First-principles data

NiCoHf2Si4 [Pm, #6], in the Ti2CoNiSi4 lattice
functional: r2SCAN meta-GGA
DOS within ~0.2 eV of EF: 0.287 states/eV per atom